silicon (001) (clean, 2x1 reconstruction), band of the scissor of SiH2 bonded to Si (mixed with the scissor of SiH2 bonded to Ge and Si; one mode per cell) at the reacting site after the step Si2H6(g) → Si2H5* + H* (at the two atoms of one dimer (bare Si and bare Ge)), simulation cell of 2.4 nm² by r2SCAN+rVV10 (remark: not checked against measurements; this method's intensities are noisy on Si and Ge, and weak ones by twofold or more; the product may have lower forms) -> infrared intensity (per cell, field normal to the surface) 0.1 km/mol
amorphous SiO2 surface model (OH coverage = 4.1 nm⁻²), band of the Si-O stretch of OH bonded to Si (mixed with the bend of OH bonded to Si; the higher in wavenumber of 2 such; one mode per cell) at the reacting site before the step O-H* + O-SiH3* → (O)2SiH2* + H2 (earlier: SiH3(NiPr2) binds at O-H and loses NiPr2 as HNiPr2), simulation cell of 1.5 nm² by DFT (PBEsol) (remark: not checked against measurements; one small patch, and a learned potential made the glass; rough, from few k-points) -> infrared intensity (per cell, summed over both in-plane directions) 61 km/mol